First-principles data

## GaAl2BP4 (P3m1, trigonal)
SCAN results
theoretical widest gap near the Fermi level: 1.145 eV
theoretical gap between filled and empty levels: 1.145 eV

## MgSc2Br6 (C2/m, monoclinic)
r²SCAN+D3(BJ) results
lattice constant a: 14.42 Å
lattice constant b: 3.751 Å
lattice constant c: 9.183 Å

## ordered Zr0.5Ti1.5Ge (Fmm2, orthorhombic)
MACE-MPA-0 (machine-learned potential) results
transverse speed of sound in a polycrystal: 3.289 km/s
elastic Debye temperature: 424.0 K

## CdCl2-type CdBr2 (R-3m), sheet, 3 layers
HSE06@PBE results
theoretical smallest direct gap: 4.076 eV
expt.: bulk CdBr2 (R-3m): band gap 4.47 eV

## In5Ga2As7 (Cm, monoclinic), point defect Sn_{Ga} (site 1 of 2), 1 in 6
r²SCAN results
remark: doubtful
substitution energy: 0.77 eV

## CaAgBi (P6_3mc, hexagonal), (10-10) face, 4.2 Å film
HSEsol results
theoretical band gap: 0.91 eV

## Y2NiZnO6 (R-3, rhombohedral), (11-20) face, 5.4 Å film
vdW-DF2 results
ionization potential: 6.53 eV

## trirutile MgBi2O6, (001) face, 4.9 Å film
r²SCAN results
electron affinity: 5.95 eV

## RuTlOCl4, neutral Cl vacancy in a sheet, 28-atom cell
r²SCAN results
remark: doubtful
work function: 6.74 eV

## glaserite-type Rb1.5Na0.5RuO4, point defect V_{Ru}^{0}, 42-atom cell, from the pure elements
r²SCAN+D3(BJ)-ATM results
defect formation energy: 10.18 eV

## YZrCu2Ga2 (P-6m2), (11-20) surface, 4.2 Å film
r²SCAN results
work function: 4.03 eV

## ordered Sn0.4375Ge0.4375Si0.125 (P3m1, trigonal), point defect In_{Ge} (site 3 of 7), 1 in 21
PBEsol results
substitution energy: 0.51 eV

## Ag3PS4 (Pmn21), Se substituting for Ag (site 1 of 2), 1 in 12
PBEsol results
substitution energy: 1.32 eV

## Ca4Ga2Al (R-3m, rhombohedral)
PBEsol results
volume: 27.0 Å³ per atom

## HfFePtAl (F-43m, cubic), (110) face, 4.4 Å film
PBEsol+DMFT results
largest lasting moment of a d shell in the paramagnet: 1.176 μB
largest instantaneous moment of a d shell: 2.077 μB
mass enhancement of the quasiparticles: 2.171

## RuRh2Pt6 (C2/m), (001) surface, 7.8 Å film
r²SCAN-L results
density of states within about 0.2 eV of the Fermi level: 1.826 states/eV per atom

## SrCaHf2O6 (Imm2), neutral O vacancy (site 1 of 3), 30-atom cell, from the pure elements
PBEsol results
defect formation energy: 6.64 eV

## MgYRh (P31m, trigonal), point defect Zr_{Y}, 1 in 9
r²SCAN-L results
remark: doubtful: it includes the strain energy of another functional's geometry
substitution energy: 0.59 eV

## ZrCo2P2 (I4/mmm)
PBEsol results
bulk modulus: 215 GPa

## ordered Cd0.75Zn0.25Se0.5Te0.5 (Pmm2, orthorhombic), point defect Zn_{Cd}^{0} (site 3 of 3), 32-atom cell
PBEsol results
theoretical widest gap near the Fermi level: 0.436 eV
theoretical gap between filled and empty levels: 0.436 eV

## ScPdIn2 (Cmcm, orthorhombic), (001) face, 10.9 Å film
r²SCAN+D3(BJ)-ATM results
remark: doubtful: the differences between the cells may be largely numerical noise or rounding
work function: 4.03 eV

## SrCu (Pnma, orthorhombic)
HISS results
density of states within about 0.4 eV of the Fermi level: 0.474 states/eV per atom

## ordered Sn0.5Ge0.5S0.75Se1.25 (Pm, monoclinic), 2D sheet, 2 layers
r²SCAN+rVV10 results
remark: doubtful
electron affinity: 5.81 eV

## Sn2Si4C5Ge (P2, monoclinic), point defect Sn_{i}^{0}, 48-atom cell, from the pure elements
HSE06 results
remark: doubtful: it includes the strain energy of another functional's geometry
defect formation energy: 6.01 eV